Crystal  System  Theory  Remark  per-cell infrared absorption intensity for light polarized normal to the surface [km/mol]
hydroxylated α-cristobalite SiO2(101) (single silanols, 4.9 OH/nm²)  band of the O-H stretch of hydrogen-bonded OH bonded to Si (one mode per cell) at the reacting site before the step O-HfCl(OH)2* + H2O → O-Hf(OH)3* + HCl (earlier: HfCl4 binds at O-H and loses Cl as HCl, then H2O replaces the grafted group's Cl with OH, releasing HCl (twice)), 1.6 nm² per periodic cell  rev-vdW-DF2  not checked against measurements  180